one Ti atom on free-standing monolayer 1H-MoS2 with two S vacancies, one in each face and as close as they can be / RPBE on r2SCAN+rVV10 geometries (remark: the same calculation in r2SCAN+rVV10 missed its lab check) / E_sheet + E_free atom − E_sheet+atom at the most stable site: 4.45 eV / saddle-point energy for permeation relative to the free atom: -0.67 eV / ΔE_min (ref. adatom on pristine sheet): -2.37 eV / energy at the top of the pass-through path measured from the adatom state on the pristine monolayer: 1.42 eV